- orthorhombic molybdenum ferrite (Pma2): DFT (r2SCAN) ΔHf -1.63 eV per atom
- tetragonal HoYO2Br2 (P4/n): r2SCAN+rVV10 ΔHf -3.27 eV per atom
- rhombohedral La-Zn-Ga compound La2Zn15Ga2 (R-3m): DFT (r2SCAN) ΔHf -0.30 eV per atom
- K2Na2SiO4 (P-1): DFT (r2SCAN) ΔHf -2.23 eV per atom